First-principles data

With GGA-PBEsol, we obtain for tetragonal Ca2SO (#123) an average electron effective mass of 0.39 m₀.
With GFN1-xTB (tight binding), we obtain for tetragonal tungsten triselenide (#130) (under biaxial strain of -1% in the (001) plane) (remark: doubtful: it relaxed to a cell whose proportions differ from the given one's by over 8%) an average electron effective mass of 1.04 m₀.